Simulation summary

At the PBEsol level, the band of the O-H stretch of weakly hydrogen-bonded OH bonded to Si (one mode per cell) at the reacting site after the step O-H* + Hf(OMe)4 → O-Hf(OMe)3* + MeOH on low-cristobalite SiO2(101) (single-silanol coverage: 4.9 nm⁻²) (cell covering 1.6 square nanometres) (remark: not checked against measurements; the product may have lower forms; rough, from few k-points) shows an IR intensity per cell summed over both in-plane directions of 380 km/mol.
At the r2SCAN+rVV10 level, the band of the wag of BH2 bonded to two Ge (one mode per cell) at the reacting site after the step BH3(g) + H* → BH2* + H2(g) (at a surface Ge atom next to Ge) on Si(001)-(2×1):H surface (cell covering 2.4 square nanometres) (remark: not checked against measurements; this method's intensities are noisy on Si and Ge, and weak ones by twofold or more; the product may have lower forms) shows an IR band intensity per simulation cell (electric field along the surface normal) of 3.6 km/mol.
At the PBEsol level, the band of the antisymmetric stretch of H bonded to two Si (one mode per cell) at the reacting site after the step Cl* + H* → HCl(g) (with both atoms from the first of two neighbouring top atoms that aren't dimerised (SiH-Cl and SiH-H); each site atom also has an outer H) on otherwise H-covered Ge(001)-2×1, with its top layer of Si (cell covering 2.6 square nanometres) (remark: not checked against measurements; the product may have lower forms) shows an IR band intensity per simulation cell (electric field along the surface normal) of 2.5 km/mol.
According to PBEsol, the band of the rock of CH3 bonded to Si (the highest in wavenumber of 3 such; 3 modes per cell) at the reacting site after the step O-H* + SiMe3Cl → O-SiMe3* + HCl on OH-covered monoclinic HfO2(-111) (2.3 terminal OH nm⁻², 2.3 bridging OH nm⁻²) (cell covering 1.3 square nanometres) (remark: not checked against measurements; the product may have lower forms) has an IR band intensity per simulation cell (electric field along the surface normal) of 17 km/mol.
At the PBEsol level, the band of the antisymmetric Al-O stretch of OH bonded to three Al (mixed with the skeletal bend at OH bonded to three Al; motion of the slab's own bonds; 7 modes per cell) on chlorinated α-Al2O3(0001), with 5.1 terminal Cl and 5.1 bridging OH per nm² (cell covering 1.4 square nanometres) (remark: not checked against measurements; rough, from few k-points) shows an IR intensity per cell summed over both in-plane directions of 1600 km/mol.
At the r2SCAN+rVV10 level, the band of the rock of NH2 bonded to Si (3 modes per cell) at the reacting site after the step N-H* + Hf(MeCp)2Me(OMe) → N-Hf(MeCp)2(OMe)* + CH4 on β-Si3N4(0001) functionalized with NH2 at 6.0/nm² and NH at 6.0/nm² (cell covering 1.5 square nanometres) (remark: not checked against measurements; the product may have lower forms) shows an IR band intensity per simulation cell (electric field along the surface normal) of 6.4 km/mol.
At the PBEsol level, the band of the in-plane vibration of H bonded to three W (mixed with the up-and-down vibration of H bonded to three W; the higher in wavenumber of 2 such; one mode per cell) at the reacting site before the step Cl* + H* → HCl (earlier: HCl dissociates at a bond to H) on clean W(110) (cell covering 1.1 square nanometres) (remark: not checked against measurements) shows an IR band intensity per simulation cell (electric field along the surface normal) of 0.1 km/mol.
According to rev-vdW-DF2, the band of the Si-O stretch of O bonded to Si and two Zr (mixed with the skeletal bend at Si bonded to three C and O; one mode per cell) at the reacting site after the step O-H* + SiMe3(NMe2) → O-SiMe3* + HNMe2 on (-111) facet of monoclinic ZrO2 hydroxylated to 4.5 bridging OH sites per nm² (cell covering 1.3 square nanometres) (remark: not checked against measurements; the product may have lower forms) has an IR band intensity per simulation cell (electric field along the surface normal) of 190 km/mol.
According to r2SCAN+rVV10, the band of the torsion of OH bonded to Ga (mixed with the Ga-O stretch of OH2 bonded to Ga; the 3rd highest in wavenumber of 4 such; 2 modes per cell) on GaN(0001) covered by 3/4 ML OH + 1/4 ML H2O at Ga atop sites (cell covering 1.0 square nanometres) (remark: not checked against measurements; the slab has an unscreened polarization field) has an IR band intensity per simulation cell (electric field along the surface normal) of 2.9 km/mol.
According to r2SCAN+rVV10, the band of the skeletal bend at OH bonded to two Sr and Ti (mixed with the skeletal bend at OH bonded to two Sr; 3 modes per cell) on hydroxylated tetragonal SrTiO3(001), SrO-ended, with 3.3 OH that bridge two Sr and 3.3 lattice OH per nm² (1.2 nm² cell) (remark: not checked against measurements; the real surface's full reconstruction is left out; less sure, as it couples to atoms that were held) has an IR band intensity per simulation cell (electric field along the surface normal) of 1.1 km/mol.
At the r2SCAN+rVV10 level, the band of the bend of OH bonded to Mo and Zn (the higher in wavenumber of 2 such; one mode per cell) at the reacting site after the step O-H* + MoO2Cl2 → O-MoO2Cl* + HCl on hydroxylated wurtzite ZnO(0001), with 5.6 bridging OH per nm² (1.1 nm² cell) (remark: not checked against measurements; the slab has an unscreened polarization field; the product may have lower forms) shows an IR band intensity per simulation cell (electric field along the surface normal) of 20 km/mol.
At the rev-vdW-DF2 level, the band of the bend of OH bonded to two Ga (the 2nd highest in wavenumber of 6 such; 4 modes per cell) on hydroxylated β-Ga2O3(010) surface with 5.8 terminal and 5.8 bridging OH groups per nm² (cell covering 1.4 square nanometres) (remark: not checked against measurements) shows an IR band intensity per simulation cell (electric field along the surface normal) of 9.9 km/mol.
At the PBEsol level, the band of the Ge-H stretch of GeH bonded to Ge and two Si (one mode per cell) at the reacting site after the step Si-H* + HfCl4 → Si-HfCl3* + HCl on H-passivated Si0.5Ge0.5(100)-2×1 surface with one H atom per dimer atom (cell covering 1.2 square nanometres) (remark: not checked against measurements; one random arrangement of the alloy; the product may have lower forms; rough, from few k-points) shows an IR intensity per cell summed over both in-plane directions of 52 km/mol.
According to r2SCAN+rVV10, the band of the antisymmetric Ti-O stretch of O bonded to three Ti (22 modes per cell) on TiN(111), with a full layer of O in the places of the next N (cell covering 0.9 square nanometres) (remark: not checked against measurements; an idealized termination; less sure, as it couples to atoms that were held) has an IR band intensity per simulation cell (electric field along the surface normal) of 0.0 km/mol.